First-principles data

Compound	Space group	Case	Functional	Remark	Formation energy [eV]
SrMg2AuGa	I4mm	neutral Au-on-Ga antisite, 25-atom cell, from the pure elements	SevenNet-0 (machine-learned potential)	-	-0.83
ordered Hf0.8Zr0.2SeTe	#156	neutral Se vacancy defect (Vac_Se) (site 3 of 5), pure-element reservoirs, 45-atom supercell	rev-vdW-DF2	-	3.27
intermetallic Ir7In	#225	neutral Ir vacancy defect (Vac_Ir) (next to 12 Ir), supercell size: 32 atoms, chemical potential limit: Ir-rich	hybrid DFT (HSE06)	doubtful: it includes the strain energy of another functional's geometry	3.31
intermetallic ScNi5Ga7	#5	neutral Ni vacancy defect (Vac_Ni) (next to 6 Ga and 4 Ni), pure-element reservoirs, 26-atom supercell	DFT (r2SCAN)	-	1.47
intermetallic TaV2	#194	neutral vanadium vacancy defect (Va_V) (6-fold site), supercell size: 36 atoms, chemical potential limit: Ta-rich	DFT (r2SCAN)	-	2.66
La2RhPtP2	P3m1	neutral Rh-on-P antisite (next to 3 Rh), 54-atom cell, from the pure elements	r²SCAN+SOC	doubtful: it includes the strain energy of another functional's geometry	2.92
intermetallic ZrV4W	#216	neutral vanadium-on-Zr antisite defect, pure-element reservoirs, 24-atom supercell	LAK	doubtful: it includes the strain energy of another functional's geometry	-0.48
cadmium hafnium tin oxide (Cd2HfSnO6)	#146	neutral O vacancy defect (Vac_O) (site 2 of 2), pure-element reservoirs, 30-atom supercell	DFT-PBEsol	doubtful: a label or description may not fit the structure that was computed	3.80